Calculated properties

When a two-dimensional structure of Mo1 S2 (bilayer, 0° twist, S at the hollow site) is calculated with LAK, the calculated Eg is 1.3 eV.
We ran WC on Fe1 Pd1 Pt2 (P4/mmm, no. 123) and found that its net magnetization is 1.1 μB per atom.
When a two-dimensional structure of Cd1 Cl2 (bilayer, parallel stacking, Cl over Cd) is calculated with HSE03, the EA is 3.8 eV.
We ran PBE on a sheet of GeBrI (two layers, turned 180°, I over Ge) (remark: doubtful) and found that its EA is 4.5 eV.